Calculated properties

crystal  symmetry  case  theory  remark  result  experimental value
Ga₃In₂AsN₆  P3m1, No. 156  -  PBEsol  -  mean density of states in a window of roughly ±0.4 eV centred on EF 0.075 states/eV per atom  -
Nb2TiVO8  Cm  -0.75% uniaxial strain along [001]  LDA  -  d_max from Ti to its first coordination shell 2.273 Å; average transverse strain 0.249 %  -
TaNb4N5  Amm2  +2.25% biaxial strain in the (001) plane  PET-OMat-S (machine-learned potential)  -  strain energy 24.02 meV/atom; half-trace of the in-plane stress tensor (compression negative) 14.75 GPa  -
Al₂ZnGeO₆  P6̄m2, No. 187  -  r2SCAN+D3(BJ)  -  mean atomic volume 10.3 Å3/atom  -
ferberite (iron tungstate)  -  +1.6% uniaxial strain along [001], other dimensions held  PBE  -  net spin moment 0.67 μ_B/atom  -
Zr₃HfO₈  Amm2, No. 38  +1.5% biaxial strain in the (001) plane  PBEsol  -  d_max from O to its first coordination shell 2.631 Å; out-of-plane strain ε⊥ for the (001) orientation -0.580 %  -
In₄S₃Te₃  Cm, No. 8  -  HSE06@PBE  doubtful: the step to a band edge, which was taken from another method's bands, may not hold here  calculated energy band gap 0.46 eV  -
GaBN₂  R3m, No. 160  at 20 GPa  LDA  -  mean atomic volume 7.9 Å3/atom  -
silver  Fm3̄m, No. 225  -  r²SCAN  -  K0 103 GPa  bulk modulus = 100.7 GPa (298 K, isothermal)
ZB indium arsenide  -  +2% uniaxial strain along [001]  r²SCAN  -  strain energy 1.825 meV/atom; uniaxial stress (+ tensile, − compressive) 1.042 GPa  -
ruthenium arsenide  P6₃/mmc, No. 194  -  PBEsol  -  mean atomic volume 15.6 Å3/atom  -
L10 PdPt  P4/mmm, No. 123  -  revTPSS  -  mean density of states in a window of roughly ±0.2 eV centred on EF 1.751 states/eV per atom  -